Calculated properties

Formula, Space group, System, Method, Remark, Result
isolated Zn adatom on single-layer MoSe2, -, before reaction with the surface, HSE06+D3(BJ)//r2SCAN+rVV10, the same calculation in r2SCAN+rVV10 missed its lab check, binding energy against the free atom (positive if bound) 0.44 eV
perovskite-type SrTiO3/SrHfO3 superlattice with (110) interfaces, -, "1:3 cation layers per repeat, no external stress", PBEsol, not checked against measurements, energy relative to 0.25 perovskite SrTiO3 + 0.75 perovskite SrHfO3 48.0 meV per formula unit
oxidative attack of Br2 on the Ge–Se bond of the GeH2(OH)–SeGeH3 cluster model of GeSe in water, -, "extra explicit H2O: 3, etchant: 1 mol/L, reaction type: multistep oxidation", LC-ωPBE-D3(BJ)/SMD//B3LYP-D4, "this method missed its lab check; no saddle was found, so a constrained structure stands in for it", "Gibbs energy of the second transition state relative to the separated reactants (Ge-O forms, Ge-Se breaks and Br-Br breaks, 25 °C) 13.5 kJ/mol"
reaction IrCp(CO)2* + O* → Ir(CO)2* + cyclo[CH(O)CHCHCHCH]* on Ir(111), -, -, harmonic transition-state theory on r2SCAN+rVV10//rev-vdW-DF2, "the same calculation in rev-vdW-DF2 missed its lab check on barriers; an adsorbate's ring lies on the surface, and has nearly left its metal; the saddle is only one stage's, and another may be higher; DFT didn't follow the whole path", "log10 of the forward rate constant in s⁻¹ (200 °C, per site at unit coverages) -3.8; log10 of the forward rate constant in s⁻¹ (300 °C, per site at unit coverages) -0.7; log10 of the forward rate constant in s⁻¹ (400 °C, per site at unit coverages) 1.4"
C-type Y2O3, -, "Co replacing Y (Co(Y)), charge +2, spin 3, on the Y site with 6 O at a mean 2.28 Å, about C1 symmetry, nucleus: O with 1 Co at 1.85 Å and 3 Y at 2.41 to 2.48 Å, 1.85 Å from the atom with the most spin", HSE06, "a lower, rearranged state exists", net p spin on the atom (in its PAW sphere) 0.326 electrons
gas-phase dissociative ionization e⁻ + Hf(NMe2)3(NSi2H6) → Hf(NMe2)3 + NSi2H6⁺ (rearranged) + 2 e⁻, -, -, r2SCAN-D4//ωB97X-D3(BJ), not checked against measurements, thermochemical threshold energy at 0 K 10.89 eV
the product complex of the gas-phase protolysis IrF6 + CH3CH2OH → Ir(CH3CH2O)F5 + HF, -, quartet, PBE0-D3(BJ)//ωB97X-D3(BJ), not checked against measurements; strong spin-orbit coupling is left out, enthalpy at 298 K relative to the separated reactants -91.9 kJ/mol
monoclinic ZrO2, P21/c, "defect pair of Al replacing Zr and an O vacancy (Al(Zr)–V(O)), charge 0, spin 1/2, on the O site with 3 Zr at a mean 2.09 Å, about C1 symmetry, nucleus: Zr with 6 O at 2.04 to 2.26 Å, with the most spin", r2SCAN on HSE06 geometries, "hardly checked against measurements for such a metal; the orbital term is left out, and may be large; the isotropic part lacks core polarization; in a test radical the isotropic part was over 25% off the all-electron value", axial ⁹¹Zr hyperfine coupling b (A∥ = a + 2b) -14.3 MHz
near-interfacial V_Si center in a Si4O5N2-on-Si(001) stack, -, "site coordinated to 4 Si in the Si layer, 3.4 Å from interface 1, Fermi level at the top of the Si valence band, with respect to elemental Si", r2SCAN, one site in one model; the defect moves or rebonds away from this site; not checked against measurements, formation energy (charge -3) 6.62 eV
InGaZnO4 in the amorphous phase, -, "O atom (bonded to 1 In, 1 Ga and 2 Zn; 2.92 Å from the defect) at an O vacancy with one H 4.2 Å away (charge -1; as H on metal; the missing O was bonded to 2 In, 1 Ga and 1 Zn; the metals nearest to the vacant site are In at 1.6 Å, In at 2.0 Å, Zn at 2.2 Å, Ga at 3.3 Å and Ga at 3.4 Å)", r2SCAN, "such values missed their lab check; a learned potential made the glass; metals trap two of the electrons, and in HSE06 such forms are almost never as stable as charge +1", quadrupole coupling C_Q of ¹⁷O 2.07 MHz; field-gradient asymmetry η 0.53
electron-attachment-induced C2H4 loss from gas-phase Pt(C2H4)(CO)2 giving Pt(CO)2⁻, -, -, CCSD(T)//ωB97X-D3(BJ), not checked against measurements, thermochemical threshold energy at 0 K 0.16 eV
"H_i defect in amorphous In-Ga oxide, cation ratio In:Ga = 1:1", -, "180-atom supercell, sample 7", HSE06 (relaxed in HSE06) + transition-state theory with r2SCAN prefactors, "a learned potential made the glass; the activation energy is too high, to judge by measurements", "log10 of the diffusivity's Arrhenius prefactor in cm²/s (charge +1, 100 to 400 °C) -0.9"
Ga2O3 in the amorphous phase, -, "O atom (bonded to 3 Ga; 3.79 Å from the defect) at an O vacancy holding one H (charge +1; as H on metal; the missing O was bonded to 3 Ga; nearest metals Ga at 1.6 Å, Ga at 2.8 Å, Ga at 3.0 Å, Ga at 3.1 Å and Ga at 3.3 Å)", r2SCAN, "not checked against measurements; a learned potential made the glass; without the cell's charged background, about 0.2 eV higher per unit of positive charge; with the core hole its sign may differ", initial-state O 1s binding-energy shift (relative to its element's mean in the defect-free film) -0.08 eV; initial-state O 1s binding-energy shift (relative to the same atom without the defect) 0.16 eV
Ge-I, -, "C at an interstitial site (C(i)), at the measured lattice, charge +1, spin 1/2, about C2v symmetry, nucleus: Ge with 4 Ge at 2.43 to 2.45 Å, 3.44 Å from the atom with the most spin, mean of 4 alike", PBEsol on HSE06 geometries, -, net spin on the atom (in its Voronoi cell) 0.028 electrons
Mg_In point defect close to the interface of amorphous HfO2 on amorphous In3GaZn2O8, -, "z = 3.2 Å into amorphous In3GaZn2O8, with z = 0 at interface 1", HISS, one site in one model; a metastable level in HSE06; involves a charge at which the stack's own anions bond to each other; the same calculation in HSE06 missed its lab check, transition level above valence band of amorphous In3GaZn2O8 (+1/0) 2.05 eV
amorphous In-Zn mixed oxide with a molar In-to-Zn ratio of 1:3, -, "H atom (neighbours Zn at 1.69 Å (which has 3 O), Zn at 1.81 Å (4 O); nearest O at 2.52 and 2.56 Å) at an O vacancy holding two H (charge 0; as two H on metals; the missing O was bonded to 1 In and 3 Zn; nearest metals In at 2.0 Å, Zn at 2.1 Å, Zn at 2.1 Å, Zn at 2.3 Å and In at 3.3 Å)", LAK on r2SCAN geometries, "such values missed their lab check, which had only other elements; a learned potential made the glass; the sign means little, as η is near 1", quadrupole coupling C_Q of ²H -0.031 MHz; field-gradient asymmetry η 0.96
quartz (SiO2), P3221, "defect pair of Zr replacing Si and F at an interstitial site (Zr(Si)–F(i)), charge 0, spin 1/2, about C1 symmetry, nucleus: O with 1 Si at 1.67 Å and 1 Zr at 2.16 Å, with the most spin", HSE06, -, isotropic ¹⁷O hyperfine coupling a -41.8 MHz; axial ¹⁷O hyperfine coupling b (A∥ = a + 2b) -120 MHz; quadrupole coupling eQVzz/h of ¹⁷O -11.3 MHz; field-gradient asymmetry η 0.45; net spin on the atom (in its Voronoi cell) 0.744 electrons; net s spin on the atom (in its PAW sphere) 0.011 electrons
the aqueous cleavage of the Si-H bond of Si(GeH3)3-H (a cluster model of SiGe) by acid hydrolysis with H3O⁺, -, "3 further explicit waters, etchant at 1 mol/L, direct path with no adduct", LC-ωPBE-D3(BJ)/SMD//B3LYP-D4, "this method missed its lab check; the change with temperature is unreliable; probably too high, as the hydronium must stay beside the bond", "log10 of the Eyring rate per bond in s⁻¹ (80 °C, 1 mol/L of etchant) -9.4; log10 of the Eyring rate per bond in s⁻¹ (160 °C, 1 mol/L of etchant) -7.0"
hydroxylated anatase TiO2(001) at a terminal OH coverage of 4.7 nm⁻², -, "O atom (in C4H10AlO; bonded to C and Al; accepting an H bond from O) of the adsorbed product of the step O-H* + AlMe2(OiPr) → O-AlMe(OiPr)* + CH4, coverage 0.78 × 10¹⁴ cm⁻²", HSE06 ΔSCF on r2SCAN+rVV10 geometries, not checked against measurements; the real surface's full reconstruction is left out; the product may have lower forms, core-level O 1s binding-energy shift (relative to O bonded to C and Al in gaseous AlMe2(OiPr)) 0.14 eV
bixbyite In2O3, -, "O interstitial (O(i)), charge state -2, C3 symmetry", RPBE at r2SCAN's lattice, -, "mean distance from O to 4 In neighbours (for the defect's O, 80-site cell, one k-point) 2.163 Å"
periclase (MgO), -, "defect pair of B replacing Mg and F replacing O (B(Mg)–F(O)), charge state -1, total spin 1/2, point group approx. Cs", PBEsol on HSE06 geometries, -, net spin on all the B atoms 0.60 electrons; net spin on all the F atoms 0.02 electrons; net spin on all the Mg atoms 0.14 electrons; net spin on all the O atoms 0.25 electrons
hollow-adsorbed C adatom with one dangling bond and three Si back-bonds near the 4H-SiC/SiO2 interface on polar faces (model 3), -, "0.5 Å into the amorphous SiO2 from interface 1, the Si face, (0001), of 4H-SiC against SiO2, total charge 0, reaction: C• + H2 → C-H + H", LC-ωPBE, one path at one site in one model; the reactants have a lower arrangement; the products have a lower arrangement; the same calculation in HSE06 missed its lab check, reaction energy (final less initial state) -0.42 eV
oxygen vacancy near the interface of a HfO2/SiO2 bilayer on (001)-oriented Si0.5Ge0.5 strained to the lattice parameter of Si, -, "0.3 Å into the Si0.5Ge0.5 from interface 1, the upper (001) face of Si0.5Ge0.5 against SiO2, total charge 0, reaction: Si-Si + HF → Si-F + H-Si", HSE06, one path at one site in one model; an end point may not be fully relaxed; not checked against measurements, reaction energy (final less initial state) -0.68 eV
HfSiO4, I41/amd, "vanadium (V, which isn't a vacancy) on Hf's site, charge 0, spin 1/2, about D2d symmetry, nucleus: O with 1 Si at 1.63 Å, 1 Hf at 2.11 Å and 1 V at 2.17 Å, 2.17 Å from the atom with the most spin, mean of 4 alike", r2SCAN on HSE06 geometries, in a test radical the isotropic part was over 25% off the all-electron value, isotropic ¹⁷O hyperfine coupling a 6.72 MHz; axial ¹⁷O hyperfine coupling b (A∥ = a + 2b) 4.25 MHz
the reaction SiH3CH3* → CH3* + SiH3* on Ni/Si-terminated NiSi(111) precovered with 2.6 PF3 per nm², -, 1.16 nm² cell, optB88-vdW//rev-vdW-DF2, not checked against measurements, reaction energy (each species adsorbed separately) -1.28 eV
Re substitutional at the In site of freestanding single-layer InSe, -, -, rev-vdW-DF2, -, most stable charge with Fermi level in mid gap 0.00 e
gaseous ZnCl2(NH3), -, name: amminedichlorozinc, binary-encounter-Bethe (BEB) theory on G0W0 levels//ωB97X-D3(BJ), not checked against measurements, total electron-impact ionization cross section at 100 eV 12.6 Å²; total electron-impact ionization cross section at 200 eV 10.4 Å²; total electron-impact ionization cross section at 500 eV 6.43 Å²; total electron-impact ionization cross section at 1000 eV 4.03 Å²
hexagonal La2O3, -, "Ge replacing La (Ge(La)), total magnetization (μB): 1 for q = -2, 0 for q = -3", HSE06, "one charge is never the lowest (negative U); it has rearranged away from the named sites; such barriers missed their lab check, and real ones can be far lower", classical capture barrier from the configuration-coordinate curves (electron capture at charge -2) 0.00 eV; Marcus capture barrier (electron capture at charge -2) 0.01 eV
Bi_4 cluster on the clean GaAs(110) surface, -, "putative global minimum, unreacted with the surface", r2SCAN+rVV10, this method missed its lab check, binding energy per atom against isolated adatoms (positive if bound) 0.80 eV; energy to detach one atom as an isolated adatom 1.64 eV; binding energy per atom against free atoms (positive if bound) 2.57 eV; energy to split into adsorbed clusters of 2 and 2 atoms 1.96 eV
bare rutile SnO2(110), -, "ordered monolayer of the phosphonic acid C12H24F3O3P (R-PO(OH)2 → RPO3H* + H*, R = 12,12,12-trifluorododecyl, H* on a surface anion), 4.66 molecules per nm², 2 per cell", optB88-vdW on rev-vdW-DF2 geometries, this kind of calculation missed its lab check; sensitive to the slab's thickness; such changes were mostly too negative; not every molecule is bonded to the surface, "change in work function on coating (the step in the vacuum level, with no band bending) -0.24 eV"
Si4O5N2 glass, -, "reaction Si-O + HBr → Si-Br + H-O of one molecule with one Si-O bond, one bond selected for low ETS, r = 1.62 Å, θ(Si–O–Si) = 132°, nearest neighbors of attacked Si: 2 O and 2 N, of leaving O: 2 Si", transition-state theory on r2SCAN+rVV10, not checked against measurements; a learned potential made the glass; the attacked bond doesn't fully break; no tunnelling or back reaction, "log10 of the prefactor in s⁻¹ (including the zero-point term, 900 °C) 11.7"
product complex of the gas-phase protolysis Ir(MeCp)(cod) + N2H4 → Ir(NH2NH)(cod) + MeCpH, -, "singlet; MeCpH: 1-methylcyclopentadiene, cod: 1,5-cyclooctadiene", PBE0-D3(BJ)//ωB97X-D3(BJ), not checked against measurements, enthalpy at 298 K relative to the separated reactants 67.8 kJ/mol